Simulation summary

At the DFT (r2SCAN) level, the potassium beryllium titanium oxide K2BeTiO4 in C2221, #20 shows a ρ_calc of 2.90 g/cm^3 and a cohesive energy per atom of 5.38 eV/atom. At the r2SCAN+rVV10 level, CdPdCl6 in R-3 shows a ρ_calc of 4.00 g/cm^3, a formation energy ΔEcp relative to the most competing phases of 22 meV per atom and a cohesive energy per atom of 2.56 eV/atom.